Calculated properties

With r2SCAN+rVV10, we obtain for a shorted capacitor of polar (Pca21) Hf0.5Zr0.5O2 (001) between Pd(111) electrodes (8 cation planes thick, ordered alloy, fcc Pd strained to fit the film, abrupt single-domain model, polarization counted from cubic fluorite, at the interface that the polarization points toward) (remark: not checked against measurements; the electrode is strained by up to 5.4%) an areal density of Hf(film)–Pd(electrode) contacts of 15.1 per nm², a shortest Hf(film)–Pd(electrode) distance of 2.79 Å and an average Hf–Pd contact length (Hf in the film, Pd in the electrode) of 3.07 Å.